Calculated properties

Compound & Space group & System & Theory & Remark & Result \\
\hline
Mg3CdZn2O6 & Cm & -2% biaxial strain in the (001) plane & DFT-PBEsol & doubtful & reciprocal of the direction-averaged inverse hole effective mass 0.977 m_0 \\
Pb2SnTiO6 & Fm-3m, no. 225 & - & DFT-PBE & doubtful & reciprocal of the direction-averaged inverse hole effective mass 1.530 m_0 \\
Ge2SeTe & Cm, no. 8 & +1.5% [010] uniaxial strain, lateral dimensions fixed & DFT-PBEsol & doubtful: the gap is so narrow that the bands may be inverted & reciprocal of the direction-averaged inverse hole effective mass 0.187 m_0 \\
MgHgZn2Te4 & P-4m2 & -2.25% uniaxial strain along [100], other dimensions held & DFT-PBE & - & reciprocal of the direction-averaged inverse hole effective mass 0.175 m_0; ΔE vs. the undeformed cell 3.426 meV atom⁻¹; σ (uniaxial, tension positive) -1.528 GPa \\
Sb2SSeI2 & Pmn21 & +2.4% uniaxial strain along [010], other dimensions held & PBE+D4 & doubtful & reciprocal of the direction-averaged inverse hole effective mass 1.879 m_0 \\
Al4P3As & Amm2, no. 38 & - & DFT-PBEsol & - & reciprocal of the direction-averaged inverse hole effective mass 0.298 m_0 \\
Pb4Zr2Sb2O13 & Imm2, no. 44 & -1.2% axial strain in the [100] direction & DFT-PBEsol & doubtful & reciprocal of the direction-averaged inverse hole effective mass 0.890 m_0 \\
GaPSe4 & I-4, no. 82 & -3.6% biaxial strain parallel to (001) & RPBE & - & reciprocal of the direction-averaged inverse hole effective mass 0.836 m_0; ΔE vs. the undeformed cell 4.429 meV atom⁻¹; direction-averaged in-plane stress σip (positive for tension) -0.603 GPa \\